Simulation summary

pyridine-loss channel leading to Co(CO)(NO)⁻ in gas-phase DEA to Co(CO)(NO)·py, py: pyridine
functional: B2GP-PLYP-D3(BJ)//ωB97X-D3(BJ)
remark: not checked against measurements
thermochemical threshold energy at 0 K: -0.52 eV

gas-phase dissociative ionization e⁻ + SnCl2(OMe2) → SnCl(OMe2) + Cl⁺ + 2 e⁻
functional: CCSD(T)//ωB97X-D3(BJ)
remark: not checked against measurements
thermochemical threshold energy at 0 K: 17.01 eV

gas-phase ion-pair formation e⁻ + FeCp(OH) → Fe(OH)⁺ + Cp⁻ + e⁻
functional: CCSD(T)//ωB97X-D3(BJ)
remark: not checked against measurements
thermochemical threshold energy at 0 K: 9.66 eV

the gas-phase dissociative electron attachment e⁻ + SbMe2(OSiMe3) → SbMe2⁻ + OSiMe3
functional: PBE0-D3(BJ)//ωB97X-D3(BJ)
remark: not checked against measurements
thermochemical threshold energy at 0 K: 2.79 eV